DFT results

| compound | space group | case | theory | result |
|---|---|---|---|---|
| ScNbV4 | F-43m | - | PET-OMAD-S (machine-learned potential) | heat of formation 0.1 eV per atom |
| Sn2PbSSeTe | I4mm | - | DFT-PBEsol | atomic volume 28 Å³ per atom |
| Mg2Sn4S5Se | Pmm2 | - | r2SCAN+SOC | heat of formation -0.8 eV per atom |
| Na2HgSiS4 | I-42m | uniaxial strain ∥ [110]: -1.5% | PET-OMAD-S (machine-learned potential) | strain energy Es 0.987 meV per atom; uniaxial stress σ (positive in tension) -0.899 GPa |
| Zn3Si5 | R-3m | - | DFT-r2SCAN | atomic volume 16 Å³ per atom |
| Ga4GeAs2Se | I-42m | - | DFT-r2SCAN | electron effective mass m* 0.05 m0 |
| indium orthoniobate | C2/m | - | DFT-PBEsol | frequency of the lowest Γ-point optical mode (negative values denote imaginary frequencies) 78.28 cm-1; mean κ_lat (T = 300 K) 6.184 W/(m·K); orientation-averaged phonon thermal conductivity at room temperature for isotopically pure material 6.188 W/(m·K) |
| LaIrGe3 | I4mm | - | DFT-PBEsol | mean density of states in a window of roughly ±0.2 eV centred on EF 0.308 states/eV per atom |